ScIn2N3 (space group P3m1, #156) was studied in PET-OMAD-S (machine-learned potential), where its C44 equals 37.58 GPa.

Hg2SeTe (space group P3m1, #156) (in the Cd2SeTe lattice) was studied in PBE (remark: doubtful), where its C44 equals 10.01 GPa, its Poisson's ratio ν_H in the Hill approximation equals 0.380, its longitudinal acoustic velocity (polycrystalline average) equals 2.735 km s⁻¹, its S-wave velocity of the polycrystalline material equals 1.203 km s⁻¹ and its elastic Debye temperature θ_D equals 126.0 K.

RbSnBr2I (space group P4/mmm, #123) was studied in PET-OMAD-S (machine-learned potential), where its C44 equals 2.06 GPa.

Ga2PAs (space group P-4m2) (on the lattice of In2PAs) was studied in LDA (remark: doubtful), where its C44 equals 38.40 GPa, its Poisson's ratio ν_H in the Hill approximation equals 0.051, its longitudinal acoustic velocity (polycrystalline average) equals 4.273 km s⁻¹, its S-wave velocity of the polycrystalline material equals 2.938 km s⁻¹ and its elastic Debye temperature θ_D equals 321.9 K.